- reaction Ru(C2H5)Cp(CO)2* → Ru(C2H4)Cp(CO)2* + H* on Ru(10-15) precovered with 8.9 O per nm², in-plane cell area 1.69 nm²: RPBE//rev-vdW-DF2 (remark: the layer has a lower arrangement that the search missed; the layer rearranges into a higher form than its reference, and a lower one may exist; the search may have missed a lower arrangement of the layer; further bonds break past the saddle) transition-state energy referenced to the vapour-phase reactant 1.89 eV